crystal  symmetry  functional  remark  TO(Γ) frequency [cm^-1]  lab value
calcite-type iron(III) borate  R-3c  PBE0  the highest polar mode's  1229  -
rubidium chlorate  R3m  revPBE+D3  the highest polar mode's  896  -
cubic perovskite strontium titanium trioxide  -  MS2  the highest polar mode's  538  -
B2 caesium chloride  -  SCAN  -  98.3  zone-centre TO phonon 101 cm⁻¹ (table mostly at 300 K)
ilmenite nickel titanium trioxide  -  PBE+D3  D3 may have made this false; the highest polar mode's  638  -
nickel tungsten oxide  P2/c  r2SCAN+U  the highest polar mode's  860  -
beta-gallium mononitride  -  BLYP  -  498  zone-centre TO phonon 555 cm⁻¹ (zincblende, 298 K, Raman)
delafossite copper(I) chromite  -  PBEsol+U, on the crystal relaxed again in that  the highest polar mode's  698  -
B1 calcium monosulfide  -  DFT-r2SCAN  -  228  zone-centre TO phonon 229 cm⁻¹
stannite copper cobalt tin sulphide  -  PBE+U  the highest polar mode's  325  -
altaite (lead monotelluride)  -  revPBE+D3  -  53.9  zone-centre TO phonon 31 cm⁻¹ (NaCl structure)
zirconium trisulphide  P21/m  r2SCAN+rVV10  the highest polar mode's  533  -